Simulation summary

elemental silicon, hydrogen–oxygen complex (H_i–O_i), net spin 0 μB at charge +1 and 1 μB at charge 0 / hybrid DFT (HSE06) (remark: one charge is never the lowest (negative U)) / offset ΔQ of the potential energy curve minima for charge states +1 and 0: 0.96 amu^½ Å / max. atomic displacement, +1/0: 0.10 Å
m-hafnium(IV) oxide, hydrogen–hydrogen complex (H_i–H_i), net spin 1 μB at charge +1 and 0 μB at charge 0, in a metastable form at charge +1 / HISS (remark: one charge is never the lowest (negative U)) / offset ΔQ of the potential energy curve minima for charge states +1 and 0: 4.16 amu^½ Å / max. atomic displacement, +1/0: 0.83 Å
interstitial H near the interface of amorphous Al2O3 on amorphous InGaZnO4, 5.2 Å into the amorphous Al2O3 from interface 2, bonded to 1 O at charge +1, bonded to 3 Al at charge -1 / hybrid DFT (HSE06) (remark: one site in one model; one charge is only metastable; its depth differs with its charge; this method missed its lab check; includes rebonding) / total mass-weighted displacement, +1/-1: 10.1 amu^½ Å
4H-carborundum (P63mc), hydrogen interstitial defect (H_i), net spin 0 μB at charge +1 and 1 μB at charge 0 / DFT (r2SCAN) (remark: one charge is never the lowest (negative U)) / offset ΔQ of the potential energy curve minima for charge states +1 and 0: 1.72 amu^½ Å / max. atomic displacement, +1/0: 1.22 Å
germanium, bismuth–vacancy complex (Bi_Ge–V_Ge), net spin 2 μB at charge -1 and 1 μB at charge -2 / HISS (remark: the spin is unsure) / offset ΔQ of the potential energy curve minima for charge states -1 and -2: 2.40 amu^½ Å / max. atomic displacement, -1/-2: 0.12 Å
β-trisilicon tetranitride, phosphorus–hydrogen complex (P_Si–H_i), net spin 1 μB at charge +1 and 0 μB at charge 0 / HISS (remark: it has rearranged away from the named sites; one charge is never the lowest (negative U)) / offset ΔQ of the potential energy curve minima for charge states +1 and 0: 1.93 amu^½ Å / max. atomic displacement, +1/0: 0.56 Å
gallium mononitride, substitutional titanium impurity at the gallium site (Ti_Ga), net spin 0 μB at charge +1 and 1 μB at charge 0 / hybrid DFT (HSE06) / offset ΔQ of the potential energy curve minima for charge states +1 and 0: 1.11 amu^½ Å / max. atomic displacement, +1/0: 0.10 Å
monoclinic zirconium(IV) oxide, substitutional silicon impurity at the zirconium site (Si_Zr), net spin 0 μB at charge 0 and 1 μB at charge -1, in a metastable form at charge 0 / HISS / offset ΔQ of the potential energy curve minima for charge states 0 and -1: 5.72 amu^½ Å / max. atomic displacement, 0/-1: 0.56 Å